We ran r²SCAN on CaHf4N5 (space group I4/m) and found that its incompressibility is 247 GPa.
When Cu2ZnSiSe2S2 (space group Pmn2_1) is calculated with r²SCAN, the incompressibility is 78 GPa.